Computed values

According to PBEsol+D3(BJ), AlGa2In2P4Sb [#6] (remark: doubtful: it includes the strain energy of another functional's geometry) has an energy of mixing from In4AlP4Sb and Ga4AlP4Sb in the R3m structure of 7.719 meV/atom.